Simulation summary

| crystal | symmetry | case | method | work function [eV] |
|---|---|---|---|---|
| tetragonal YRuSi (100) surface | #129 | 14.6 Å film | r²SCAN+SOC | 3.72 |